DFT results

theta-Al2O3, H in an interstitial position (H_i), charge 0, spin 1/2, about Cs symmetry, nucleus: O with 3 Al at 1.76 to 1.83 Å, 2.46 Å from the atom with the most spin
functional: HSE
remark: this charge is never the stable one
principal ¹⁷O hyperfine value (smallest in size): -25.4 MHz
principal ¹⁷O hyperfine value (middle in size): -25.5 MHz
principal ¹⁷O hyperfine value (largest in size): -46.4 MHz
core-polarization part of the isotropic ¹⁷O hyperfine coupling: 4.98 MHz